Calculated properties

orthorhombic silver indium sulfide by vdW-DF2 (remark: doubtful: it includes the strain energy of another functional's geometry) => formation energy -0.51 eV per atom
C1 Ga1 V2 (P6₃/mmc) by r²SCAN+SOC (remark: doubtful: it includes the strain energy of another functional's geometry) => formation energy -0.62 eV per atom